First-principles data

Within ωB97M-V/C-PCM//B3LYP-D4, the aqueous cleavage of the Si-N bond of Si(NH2)3-NHSiH3 (a cluster model of silicon nitride) by NH3 (3 further explicit waters, etchant at 1 mol/L, associative path) (remark: this method missed its lab check; ωB97M-V's Si-N barriers are far below those from measured etch rates) is found to have a Gibbs energy barrier at 25 °C (largest rise from the reactants or any minimum reached first) of 127.5 kJ/mol and a log10 of the Eyring rate per bond in s⁻¹ (25 °C, 1 mol/L of etchant) of -9.5.

a neutral W atom interacting with a neutral Pt atom in vacuum (lowest electronic state found, relative to the separate atoms) was studied in scalar-relativistic ωB97M-V (remark: not checked against measurements), where its interaction energy (0.45 Å apart) equals 7597.9 eV, its interaction energy (0.5 Å apart) equals 5336.3 eV, its interaction energy (0.6 Å apart) equals 2699.5 eV, its interaction energy (0.7 Å apart) equals 1477.3 eV, its interaction energy (0.8 Å apart) equals 843.5 eV and its interaction energy (0.9 Å apart) equals 495.2 eV.

Within ωB97M-V//ωB97X-D3(BJ), the dissociation of an isolated HfF₂(NH₃) molecule into HfF(NH₃) and F⁻ upon capture of a free electron (remark: not checked against measurements; the spin-orbit correction may lower a closed shell slightly too much) is found to have a thermochemical threshold energy at 0 K of 3.38 eV.

Within LAK on r²SCAN geometries, an O atom (of a hydroxyl; neighbours Zn at 2.03 Å (which has 4 O), Zn at 2.08 Å (4 O), In at 2.28 Å (6 O); H at 0.996 Å; 1.0 Å from the defect) at interstitial H (charge +1; as a hydroxyl; nearest metals Zn at 2.3 Å, Zn at 2.6 Å, In at 2.6 Å, In at 2.6 Å and Ga at 2.8 Å) in amorphous In-Ga-Zn oxide (In:Ga:Zn = 5:1:3) (remark: such values missed their lab check; a learned potential made the glass) is found to have a quadrupole coupling C_Q of ¹⁷O of -4.54 MHz and a field-gradient asymmetry η of 0.32.

the ligand substitution [Fe(H₂O)₆]³⁺ + C₆H₅O₃⁻ → [Fe(C₆H₅O₃)(H₂O)₄]²⁺ + 2 H₂O in water (ligand, in any protonation state: maltolate) was studied in r²SCAN-D4/SMD//B3LYP-D4 with 12 explicit outer waters (remark: the same calculation in ωB97M-V/SMD missed its lab check; the method's mean absolute error on like measurements is 1.9 log units), where its log10 of the binding constant at 25 °C equals 14.6.

An O atom (bonded to 3 Zn; 3.18 Å from the defect) at interstitial H (charge -1; as H on metal; nearest metals In at 1.9 Å, In at 2.0 Å, Zn at 3.1 Å, Zn at 3.2 Å and In at 3.3 Å) in amorphous In-Ga-Zn oxide (In:Ga:Zn = 2:1:2) was studied in LAK on r²SCAN geometries (remark: such values missed their lab check; a learned potential made the glass; the structure isn't a minimum in HSE06; usually not the lowest form at this charge), where its quadrupole coupling C_Q of ¹⁷O equals 2.67 MHz.

Within B3LYP-D4/C-PCM, the first transition state in the aqueous oxidation of the Ge-Ge bond of Ge(GeH3)(OH)2-GeH3 (a cluster model of germanium) by peracetic acid (3 further explicit waters, etchant at 1 mol/L, multistep oxidation; at this point: Ge-O forms and 2 H transfers) is found to have a Ge-Ge distance (bond to the leaving group) of 2.449 Å, a magnitude of the imaginary frequency of 711 cm-1, a Ge-O distance (forming bond) of 2.816 Å and an angle between the forming bond and the bond to the leaving group of 75 degrees.

the gas-phase dissociation SiMe2(OSiH3)⁻ → SiMe2⁻ + SiH3O was studied in ωB97M-V//ωB97X-D3(BJ) (remark: not checked against measurements), where its dissociation energy at 0 K equals 5.34 eV.

Within scalar-relativistic r²SCAN, an isolated pair of neutral Cr and La atoms (lowest electronic state found, head-on collision, by centre-of-mass energy) (remark: not checked against measurements) is found to have a distance of closest approach (at 300 eV) of 0.852 Å, a distance of closest approach (at 1000 eV) of 0.615 Å and a distance of closest approach (at 3000 eV) of 0.4419 Å.

Within CCSD(T)//ωB97X-D3(BJ), the gas-phase dissociation aniline → Ph + NH2 (remark: not checked against measurements) is found to have a bond dissociation energy at 0 K of 4.40 eV.

Within ωB97X-D3(BJ), the gas-phase abstraction HfI4 + SiH3 → HfI3 + SiH3I is found to have a Hf-I distance (reacting bond in the first reactant) of 2.64 Å, a Hf-I Mayer bond order (reacting bond in the first reactant) of 1.26 and a Hirshfeld charge on the Hf in the first reactant of 0.39 e.

An ordered monolayer of the amine C18H39N (R-NH2 → RNH2*, R = octadecyl) on pristine W(110) (4.72 molecules per nm², 1 per cell) was studied in optB88-vdW on rev-vdW-DF2 geometries (remark: this kind of calculation missed its lab check; such changes were mostly too negative; noisy by about 0.05 eV), where its change in work function on coating equals -2.93 eV.